Computed values

Nb3Au2 in I4/mmm, +1% biaxial strain in the (001) plane
functional: DFT-PBEsol
density of states within about 0.2 eV of the Fermi level: 0.668 states/eV per atom
energy relative to the unstrained cell: 3.055 meV/atom
mean in-plane stress, positive in tension: 2.917 GPa

AtBr2F in Cmc2_1, No. 36
functional: r2SCAN+D3(BJ)
electron effective mass: 1.02 electron masses

CsAsH4 in C2, No. 5
functional: PET-OMat-S (machine-learned potential)
remark: doubtful: it relaxed to a cell whose proportions differ from the given one's by over 8%
volume: 21.2 Å³ per atom

Ru5Si3 in Cmmm
functional: DFT-PBEsol
volume: 12.8 Å³ per atom

Hf2NbVN4 (hafnium niobium vanadium nitride) in P-1, No. 2, ordered P-1 structure with 80% unlike-atom pairs
functional: PET-MAD-S 1.6 (machine-learned potential)
bulk modulus: 248 GPa

bcc SF6 in Im-3m
functional: QSGW
calculated band gap: 14.36 eV

COSe in R3m, +4.5% biaxial strain in the (10-10) plane
functional: DD-r2SCANH
calculated smallest direct gap: 7.856 eV

Ag2In2STe3 in C2, No. 5
functional: TASK
calculated smallest direct gap: 1.175 eV